First-principles data

According to r2SCAN, monoclinic AgGa$_2$Al$_3$ [#12] has a ħω_p (intraband, unscreened) of 8.63 eV, a smallest principal value of unscreened ħω_p of 8.03 eV, an energy of the lowest-lying plasmon of 14.51 eV, a Q$_{LSP}$ (−ε′/ε″) at 633 nm of 1.2, a percentage of solar radiation absorbed by an opaque slab of 14 % and a light transmittance τ$_v$ of a 10 nm layer of 9 %.
According to r2SCAN, orthorhombic Ag$_7$Al$_3$ [#25] has an ε$_2$ at 0.5 eV excluding the intraband (Drude) term of 156, an ε$_2$ at 0.75 eV excluding the intraband (Drude) term of 105, an ε$_2$ at 1 eV excluding the intraband (Drude) term of 56, an ε$_2$ at 1.25 eV excluding the intraband (Drude) term of 30, an ε$_2$ at 1.5 eV excluding the intraband (Drude) term of 24 and an ε$_2$ at 2 eV excluding the intraband (Drude) term of 18.
At the r2SCAN level, orthorhombic Ni$_6$Zn$_5$Sn [#65] shows an ε$_2$ at 0.5 eV excluding the intraband (Drude) term of 42, an ε$_2$ at 0.75 eV excluding the intraband (Drude) term of 29, an ε$_2$ at 1 eV excluding the intraband (Drude) term of 20, an ε$_2$ at 1.25 eV excluding the intraband (Drude) term of 17, an ε$_2$ at 1.5 eV excluding the intraband (Drude) term of 18 and an ε$_2$ at 2 eV excluding the intraband (Drude) term of 12.
According to r2SCAN+rVV10, rhombohedral NaTlB$_2$Cl$_8$ [#148] has a Bader volume averaged over Na sites of 9.6 Å3, a Bader volume averaged over Tl sites of 29.5 Å3, a Bader volume averaged over B sites of 2.5 Å3 and a Bader volume averaged over Cl sites of 29.0 Å3.